DFT results

MgZnSe2 [I-42d]
functional: LDA
remark: doubtful: it includes the strain energy of another functional's geometry
formation enthalpy: -0.93 eV atom⁻¹

Ba4AgGe [C2/c]
functional: PBEsol
formation enthalpy: -0.28 eV atom⁻¹

Zn2Mg3Sr4 [C2/m]
functional: SG4
remark: doubtful: it includes the strain energy of another functional's geometry
formation enthalpy: -0.07 eV atom⁻¹

ordered Al0.75In0.25Se [Cm]
functional: r2SCAN+D3(BJ)
formation enthalpy: -0.77 eV atom⁻¹